{"formula": "polar orthorhombic (Pca21) ZrO2", "case": "(001) film at -3% biaxial strain, single domain, axis 1 the long one and 3 along the polarization as counted from fluorite", "xc": "r²SCAN", "remark": "not checked against measurements; functionals disagree widely", "e33 [C/m2]": -0.35}
{"formula": "Be/O co-substituted wurtzite Al0.67Sc0.33N (4.17% of cation sites Be, 4.17% of anion sites O)", "case": "stress-free, one quasi-random Al30Sc16Be2N46O2 cell, single domain", "xc": "r²SCAN", "remark": "not checked against measurements", "e33 [C/m2]": 2.50, "e31 [C/m2]": -0.64, "e15 [C/m2]": -0.21, "clamped-film piezoelectric coefficient e31,f [C/m2]": -2.14}
{"formula": "Sr-substituted polar orthorhombic ZrO2 with Sr on 6.25% of cation sites and 3.12% of the O sites vacant to compensate it", "case": "(111) film at 0% biaxial strain, one quasi-random Zr30Sr2O62 cell, single domain, axis 1 the long one and 3 along the polarization as counted from fluorite", "xc": "PBEsol", "remark": "not checked against measurements", "e33 [C/m2]": -1.44, "e31 [C/m2]": -1.09, "e32 [C/m2]": -1.94, "e15 [C/m2]": -0.28, "e24 [C/m2]": 0.61}
{"formula": "La-substituted polar orthorhombic ZrO2 with La on 6.25% of cation sites and 1.56% of the O sites vacant to compensate it", "case": "(001) film at -2% biaxial strain, one quasi-random Zr30La2O63 cell, single domain, axis 1 the long one and 3 along the polarization as counted from fluorite", "xc": "LDA", "remark": "not checked against measurements; functionals disagree widely", "e33 [C/m2]": -1.44}
{"formula": "GaN (wurtzite), Y content 8.33% of cation sites", "case": "(0001) film at -2% biaxial strain, one quasi-random Ga44Y4N48 cell, single domain", "xc": "r²SCAN", "remark": "not checked against measurements", "e33 [C/m2]": 0.72, "e31 [C/m2]": -0.64, "e15 [C/m2]": -0.43, "clamped-film piezoelectric coefficient e31,f [C/m2]": -0.87}
{"formula": "Al0.83Sc0.17N (wurtzite), Y content 16.7% of cation sites", "case": "stress-free, one quasi-random Al32Sc8Y8N48 cell, single domain", "xc": "PBEsol", "remark": "not checked against measurements", "e33 [C/m2]": 2.39, "e31 [C/m2]": -0.75, "e15 [C/m2]": -0.35, "clamped-film piezoelectric coefficient e31,f [C/m2]": -2.22}
{"formula": "wurtzite AlN with 8.33% Ga and 8.33% La on the cation sublattice", "case": "stress-free, one quasi-random Al40Ga4La4N48 cell, single domain", "xc": "LDA", "remark": "not checked against measurements", "e33 [C/m2]": 1.65, "e31 [C/m2]": -0.61, "e15 [C/m2]": -0.54, "clamped-film piezoelectric coefficient e31,f [C/m2]": -1.18}
{"formula": "wurtzite AlN with 6.25% Zn and 2.08% W on the cation sublattice", "case": "stress-free, one quasi-random Al44Zn3WN48 cell, single domain", "xc": "r²SCAN+rVV10", "remark": "not checked against measurements", "e33 [C/m2]": 1.54, "e31 [C/m2]": -0.60, "e15 [C/m2]": -0.30, "clamped-film piezoelectric coefficient e31,f [C/m2]": -1.07}
{"formula": "AlN (wurtzite), Ga content 66.7% of cation sites", "case": "stress-free, one quasi-random Ga32Al16N48 cell, single domain", "xc": "r²SCAN+rVV10", "remark": "not checked against measurements", "e33 [C/m2]": 0.97, "e31 [C/m2]": -0.49, "e15 [C/m2]": -0.33, "clamped-film piezoelectric coefficient e31,f [C/m2]": -0.73}
{"formula": "wurtzite ZnO with Mg on 50% of the cation sites", "case": "(0001) film at 0% biaxial strain, one quasi-random Zn24Mg24O48 cell, single domain", "xc": "r²SCAN+rVV10", "remark": "not checked against measurements", "e33 [C/m2]": 1.54, "e31 [C/m2]": -0.66, "e15 [C/m2]": -0.46, "clamped-film piezoelectric coefficient e31,f [C/m2]": -1.57}
{"formula": "GaN (wurtzite), Gd content 8.33% of cation sites", "case": "(0001) film at +2% biaxial strain, one quasi-random Ga44Gd4N48 cell, single domain", "xc": "r²SCAN+rVV10", "remark": "not checked against measurements", "e33 [C/m2]": 1.34, "e31 [C/m2]": -0.32, "e15 [C/m2]": -0.20, "clamped-film piezoelectric coefficient e31,f [C/m2]": -0.75}
{"formula": "Al0.75Sc0.25N (wurtzite), Y content 16.7% of cation sites", "case": "(0001) film at +2% biaxial strain, one quasi-random Al28Sc12Y8N48 cell, single domain", "xc": "r²SCAN", "remark": "not checked against measurements", "e33 [C/m2]": 2.99, "e31 [C/m2]": -0.67, "e15 [C/m2]": -0.16, "clamped-film piezoelectric coefficient e31,f [C/m2]": -2.81}
{"formula": "Sr-substituted polar orthorhombic Hf0.5Zr0.5O2 with Sr on 6.25% of cation sites and 3.12% of the O sites vacant to compensate it", "case": "(111) film at -2% biaxial strain, one quasi-random Hf15Zr15Sr2O62 cell, single domain, axis 1 the long one and 3 along the polarization as counted from fluorite", "xc": "r²SCAN+rVV10", "remark": "not checked against measurements", "e33 [C/m2]": -1.71, "e31 [C/m2]": -0.42, "e32 [C/m2]": -1.98, "e15 [C/m2]": -0.01, "e24 [C/m2]": 0.63}
{"formula": "Ba-substituted polar orthorhombic Hf0.75Zr0.25O2 with Ba on 3.12% of cation sites and 1.56% of the O sites vacant to compensate it", "case": "stress-free, one quasi-random Hf23Zr8BaO63 cell, single domain, axis 1 the long one and 3 along the polarization as counted from fluorite", "xc": "HSE06", "remark": "not checked against measurements", "e33 [C/m2]": -1.32, "e31 [C/m2]": -1.91, "e32 [C/m2]": -1.65, "e15 [C/m2]": -0.34, "e24 [C/m2]": 0.47}
{"formula": "wurtzite GaN doped with Zr (6.25% of cation sites), charge-compensated by cation vacancies (2.08% of cation sites)", "case": "stress-free, one quasi-random Ga44Zr3N48 cell, single domain", "xc": "HSE06", "remark": "not checked against measurements", "e33 [C/m2]": 0.90, "e31 [C/m2]": -0.38, "e15 [C/m2]": -0.29, "clamped-film piezoelectric coefficient e31,f [C/m2]": -0.63}
{"formula": "polar orthorhombic (Pca21) HfO2 with In on 6.25% of the cation sites and compensating vacancies on 1.56% of the O sites", "case": "stress-free, one quasi-random Hf30In2O63 cell, single domain, axis 1 the long one and 3 along the polarization as counted from fluorite", "xc": "r²SCAN", "remark": "not checked against measurements", "e33 [C/m2]": -1.09, "e31 [C/m2]": -1.63, "e32 [C/m2]": -1.23, "e15 [C/m2]": -0.20, "e24 [C/m2]": 0.59}
{"formula": "Al0.75Sc0.25N in the wurtzite structure with 4.17% of its cations and 4.17% of its nitrogen atoms removed to form compensating vacancies", "case": "stress-free, one quasi-random Al34Sc12N46 cell, single domain", "xc": "HSE06", "e33 [C/m2]": 2.84, "e31 [C/m2]": -0.55, "e15 [C/m2]": -0.17, "clamped-film piezoelectric coefficient e31,f [C/m2]": -2.38}
{"formula": "Hf0.5Zr0.5O2 doped with 6.25% W (cation-site basis) in the polar orthorhombic Pca2_1 phase, with 3.12% cation vacancies (cation-site basis) as charge compensation", "case": "stress-free, one quasi-random Zr15Hf14W2O64 cell, single domain, axis 1 the long one and 3 along the polarization as counted from fluorite", "xc": "HSE06", "remark": "not checked against measurements", "e33 [C/m2]": -1.88, "e31 [C/m2]": -3.21, "e32 [C/m2]": -2.26, "e15 [C/m2]": -0.47, "e24 [C/m2]": 0.34}
{"formula": "In-substituted polar orthorhombic ZrO2 with In on 12.5% of cation sites and 3.12% of the O sites vacant to compensate it", "case": "stress-free, one quasi-random Zr28In4O62 cell, single domain, axis 1 the long one and 3 along the polarization as counted from fluorite", "xc": "HSE06", "remark": "not checked against measurements", "e33 [C/m2]": -1.34, "e31 [C/m2]": -1.85, "e32 [C/m2]": -1.58, "e15 [C/m2]": -0.22, "e24 [C/m2]": 0.60}
{"formula": "wurtzite AlN with Zn on 25% of the cation sites and Sn on 25% of the cation sites", "case": "stress-free, one quasi-random Al24Zn12Sn12N48 cell, single domain", "xc": "r²SCAN+rVV10", "remark": "not checked against measurements", "e33 [C/m2]": 1.36, "e31 [C/m2]": -0.57, "e15 [C/m2]": -0.39, "clamped-film piezoelectric coefficient e31,f [C/m2]": -1.00}
{"formula": "Sc-substituted polar orthorhombic Hf0.5Zr0.5O2 with Sc on 6.25% of cation sites and 1.56% of the O sites vacant to compensate it", "case": "(111) film at -2% biaxial strain, one quasi-random Hf15Zr15Sc2O63 cell, single domain, axis 1 the long one and 3 along the polarization as counted from fluorite", "xc": "PBEsol", "remark": "not checked against measurements", "e33 [C/m2]": -1.59, "e31 [C/m2]": -0.83, "e32 [C/m2]": -1.53, "e15 [C/m2]": -0.10, "e24 [C/m2]": 0.76}
{"formula": "polar orthorhombic (Pca21) HfO2 with Ba on 3.12% of the cation sites and compensating vacancies on 1.56% of the O sites", "case": "(111) film at -3% biaxial strain, one quasi-random Hf31BaO63 cell, single domain, axis 1 the long one and 3 along the polarization as counted from fluorite", "xc": "r²SCAN+rVV10", "remark": "not checked against measurements", "e33 [C/m2]": -2.32, "e31 [C/m2]": -1.21, "e32 [C/m2]": -1.95, "e15 [C/m2]": -0.12, "e24 [C/m2]": 0.66}
{"formula": "La-substituted polar orthorhombic Hf0.5Zr0.5O2 with La on 18.8% of cation sites and 4.69% of the O sites vacant to compensate it", "case": "stress-free, one quasi-random Hf13Zr13La6O61 cell, single domain, axis 1 the long one and 3 along the polarization as counted from fluorite", "xc": "PBEsol", "remark": "not checked against measurements; functionals disagree widely", "e33 [C/m2]": -0.41}
{"formula": "wurtzite AlN with 8.33% Zn and 8.33% Zr on the cation sublattice", "case": "(0001) film at +1% biaxial strain, one quasi-random Al40Zn4Zr4N48 cell, single domain", "xc": "r²SCAN+rVV10", "remark": "not checked against measurements", "e33 [C/m2]": 1.98, "e31 [C/m2]": -0.59, "e15 [C/m2]": -0.26, "clamped-film piezoelectric coefficient e31,f [C/m2]": -1.36}
{"formula": "wurtzite AlN with 4.17% Zn and 4.17% Ti on the cation sublattice", "case": "stress-free, one quasi-random Al44Zn2Ti2N48 cell, single domain", "xc": "HSE06", "remark": "not checked against measurements", "e33 [C/m2]": 1.56, "e31 [C/m2]": -0.57, "e15 [C/m2]": -0.29, "clamped-film piezoelectric coefficient e31,f [C/m2]": -1.07}
{"formula": "wurtzite Al0.83Sc0.17N with Ga on 8.33% of the cation sites", "case": "stress-free, one quasi-random Al36Sc8Ga4N48 cell, single domain", "xc": "LDA", "remark": "not checked against measurements", "e33 [C/m2]": 2.03, "e31 [C/m2]": -0.72, "e15 [C/m2]": -0.33, "clamped-film piezoelectric coefficient e31,f [C/m2]": -1.67}
{"formula": "wurtzite GaN with Sr on 16.7% of the cation sites and Ge on 16.7% of the cation sites", "case": "stress-free, one quasi-random Ga32Sr8Ge8N48 cell, single domain", "xc": "LDA", "remark": "not checked against measurements; linear only in small strains; functionals disagree widely", "e33 [C/m2]": 0.37}
{"formula": "wurtzite AlN with 4.17% Ca and 4.17% Sn on the cation sublattice", "case": "stress-free, one quasi-random Al44Ca2Sn2N48 cell, single domain", "xc": "LDA", "remark": "not checked against measurements", "e33 [C/m2]": 1.68, "e31 [C/m2]": -0.67, "e15 [C/m2]": -0.39, "clamped-film piezoelectric coefficient e31,f [C/m2]": -1.24}
{"formula": "polar orthorhombic (Pca21) ZrO2 with Y on 12.5% of the cation sites and W on 6.25% of the cation sites", "case": "stress-free, one quasi-random Zr26Y4W2O64 cell, single domain, axis 1 the long one and 3 along the polarization as counted from fluorite", "xc": "r²SCAN", "remark": "not checked against measurements", "e33 [C/m2]": -1.75, "e31 [C/m2]": -2.39, "e32 [C/m2]": -1.95, "e15 [C/m2]": -0.38, "e24 [C/m2]": 0.61}
{"formula": "Gd-substituted polar orthorhombic HfO2 with Gd on 6.25% of cation sites and 1.56% of the O sites vacant to compensate it", "case": "(001) film at 0% biaxial strain, one quasi-random Hf30Gd2O63 cell, single domain, axis 1 the long one and 3 along the polarization as counted from fluorite", "xc": "PBEsol", "remark": "not checked against measurements", "e33 [C/m2]": -1.32, "e31 [C/m2]": -1.36, "e32 [C/m2]": -1.37, "e15 [C/m2]": -0.20, "e24 [C/m2]": 0.64}
{"formula": "wurtzite Zn0.67Mg0.33O with Sr on 4.17% of the cation sites", "case": "stress-free, one quasi-random Zn30Mg16Sr2O48 cell, single domain", "xc": "r²SCAN+rVV10", "remark": "not checked against measurements", "e33 [C/m2]": 1.51, "e31 [C/m2]": -0.65, "e15 [C/m2]": -0.48, "clamped-film piezoelectric coefficient e31,f [C/m2]": -1.54}
{"formula": "wurtzite GaN with Mg on 8.33% of the cation sites and Zr on 8.33% of the cation sites", "case": "(0001) film at 0% biaxial strain, one quasi-random Ga40Mg4Zr4N48 cell, single domain", "xc": "PBEsol", "remark": "not checked against measurements", "e33 [C/m2]": 1.24, "e31 [C/m2]": -0.49, "e15 [C/m2]": -0.30, "clamped-film piezoelectric coefficient e31,f [C/m2]": -0.91}